Calculated properties

| Compound | Symmetry | Case | Functional | Remark | Result |
|---|---|---|---|---|---|
| Cd2Zn2SeTe3 | Fmm2 | C2 order | HSEsol | - | calculated band gap 1.49 eV |
| strontium rhodium oxide SrRhO₃ | Imma, orthorhombic | - | r2SCAN | - | theoretical density 6.501 g/cm3; mean nearest-neighbour distance 2.087 Å; length of lattice vector a 5.505 Å; unit cell dimension b 7.844 Å; c-axis lattice parameter 5.644 Å; mean Rh-site bond distance (CN = 6) 2.004 Å |
| vanadium titanium carbide V₄TiC₅ | R3̄m, rhombohedral | - | PET-OMAD-S (machine-learned potential) | - | average volume per atom 8.9 A^3/atom |
| manganese(II) hexafluorotitanate | P1̄, triclinic | (010)-plane biaxial strain: -3% | PBEsol | doubtful | length of lattice vector a 5.262 Å; unit cell dimension b 5.243 Å; ε_zz (z normal to the (010) plane) -1.425 % |
| S₂Se₂TiZr | P3̄m1, trigonal | - | rev-vdW-DF2 | - | mean density of states in a window of roughly ±0.4 eV centred on E_F 0.296 states/eV per atom |
| B5PAs3Sb | R3m | -0.5% biaxial strain in the (0001) plane | GFN1-xTB (tight binding) | - | electron effective mass m* 0.38 m₀ |
| Si₃SnTe₈ | C2, monoclinic | - | PBE0 | - | calculated lowest direct bandgap 2.511 eV |
| cesium bismuth selenide CsBiSe₂ | R3m, rhombohedral | - | LDA | - | average volume per atom 32.1 A^3/atom |
| MgMoF6 | P-31c | +0.8% biaxial strain in the (0001) plane | HSE06 | - | ε_zz (z normal to the (0001) plane) -0.286 % |
| LiLuCl4 | I41/a | +2.4% biaxial strain in the (100) plane | PBEsol | doubtful | direction-averaged hole mass m_h (harmonic mean) 2.421 m₀ |
| Se₆Sn₂Te | C2/m, monoclinic | - | HSE06 | - | calculated band gap 0.62 eV |
| Cu₂Ge₃Se₅ | R3̄m, rhombohedral | - | optB88-vdW | - | mean density of states in a window of roughly ±0.2 eV centred on E_F 0.302 states/eV per atom |
| Pd-Au-Ga compound Pd₃Au₂Ga₂ | C2/m, monoclinic | - | HSE06 | - | E_form -0.51 eV per atom |
| rubidium potassium sodium phosphide RbKNaP | P6₃mc, hexagonal | - | HSE06 | - | average volume per atom 32.5 A^3/atom |
| Ge₂Si₇Sn₃ | P3m1, trigonal | (112̄0)-plane biaxial strain: -2% | HSE06 | - | calculated band gap 0.45 eV |
| iron cobalt boride Fe₅Co₃B₈ | Cm, monoclinic | - | OFR2 | - | degree of spin polarisation around E_F -47.32 %; maximum site-projected spin moment 1.570 μB |
| Hf2V3Rh | R-3m | +0.5% biaxial strain in the (0001) plane | HSE06 | - | average volume per atom 16.1 A^3/atom |
| Sc-Ir-Co compound Sc₆IrCo₅ | Cmmm, orthorhombic | uniaxial strain ∥ [001]: +4.5% | HSE06 | doubtful | maximum site-projected spin moment 1.398 μB |
| Bi2Te3-type diindium tritelluride | - | at 1 gigapascals | r²SCAN+D3(BJ) | - | mean density of states in a window of roughly ±0.2 eV centred on E_F 0.216 states/eV per atom |
| PbSbAsO6 | P312 | on the lattice of BaSbAsO6 | HSE06 | - | calculated band gap 3.78 eV |
| lanthanum hafnium rhodium silicide La₂HfRh₄Si₃ | P4̄m2, tetragonal | - | PET-MAD-S 1.6 (machine-learned potential) | - | elastic stiffness constant C44 42.34 GPa; isotropic Poisson ratio (VRH) 0.342; polycrystalline P-wave velocity 4.652 km/s; transverse sound velocity v_t of the polycrystalline aggregate 2.280 km/s; Debye temperature derived from elastic moduli 289.1 K |
| sodium zinc aluminum selenide NaZn₂AlSe₄ | P1, triclinic | - | PBEsol | - | theoretical density 4.255 g/cm3; mean nearest-neighbour distance 2.433 Å; length of lattice vector a 6.878 Å; unit cell dimension b 7.058 Å; c-axis lattice parameter 8.411 Å |
| calcium gallium germanide CaGaGe | P6₃/mmc, hexagonal | - | WC | doubtful: it includes the strain energy of another functional's geometry | E_form -0.61 eV per atom |
| strontium calcium hafnium antimonide SrCa₃Hf₄Sb₈ | R3̄m, rhombohedral | at 4 gigapascals | r2SCAN | - | length of lattice vector a 8.281 Å; c-axis lattice parameter 21.73 Å; theoretical density 7.320 g/cm3; mean nearest-neighbour distance 2.937 Å; minimum first-shell distance around Sr 3.141 Å; longest center-to-vertex distance in the Sr coordination polyhedron 3.141 Å |
| SSb₄SeTe₄ | Pm, monoclinic | - | PET-OMAD-S+D3(BJ) (machine-learned potential) | - | E_form -0.16 eV per atom |
| Al₅AsIn₂P₆ | R3m, rhombohedral | - | PBEsol | - | average volume per atom 22.1 A^3/atom |
| AlAsIn₄Sb₄ | R3m, rhombohedral | - | PET-OMAD-S (machine-learned potential) | - | elastic stiffness constant C44 20.09 GPa; isotropic Poisson ratio (VRH) 0.290; theoretical Vickers hardness (H_v, empirical model) 3.367 GPa; polycrystalline P-wave velocity 3.730 km/s; transverse sound velocity v_t of the polycrystalline aggregate 2.028 km/s; Debye temperature derived from elastic moduli 211.9 K |
| CNNb₄O₂ | P4/mmm, tetragonal | - | r2SCAN | - | mean density of states in a window of roughly ±0.4 eV centred on E_F 0.494 states/eV per atom |
| B-tantalum(V) oxide | - | - | BEEF-vdW | - | direction-averaged hole mass m_h (harmonic mean) 4.113 m₀ |
| Cd5SSeTe3 | Cm | +4.5% biaxial strain in the (001) plane, other dimensions held | PET-OMat-S (machine-learned potential) | - | E_strained − E_unstrained 31.31 meV per atom; mean in-plane stress σ_∥ (positive = tensile) 3.076 GPa |
| S₃SeTa₈ | I4mm, tetragonal | at 6 gigapascals | LDA | - | average volume per atom 15.8 A^3/atom |
| C₁₈H₁₀F₆ | P1̄, triclinic | at 2 gigapascals | MVS | - | calculated lowest direct bandgap 1.476 eV |